We ran r2SCAN on HSE06 geometries on a Ge substitutional on N in AlN (charge +2, spin 3/2, about C3v symmetry, nucleus: Al with 4 N at 1.85 to 1.94 Å and 1 Al at 2.61 Å, 4.63 Å from the atom with the most spin, mean of 3 alike) (remark: the isotropic part lacks core polarization) and found that its ²⁷Al Fermi contact coupling A_iso is 4.44 MHz and its ²⁷Al dipolar hyperfine coupling b (A_∥ = a_iso + 2b) is 0.82 MHz.
We ran DD-PBE0 on HSE06 geometries on interstitial H in θ-Al₂O₃ in C2/m (charge 0, spin 1/2, about Cs symmetry, nucleus: Al with 6 O at 1.83 to 2.01 Å, 4.29 Å from the atom with the most spin) (remark: this charge is never the stable one; the isotropic part lacks core polarization) and found that its ²⁷Al Fermi contact coupling A_iso is 17.3 MHz and its ²⁷Al dipolar hyperfine coupling b (A_∥ = a_iso + 2b) is 1.40 MHz.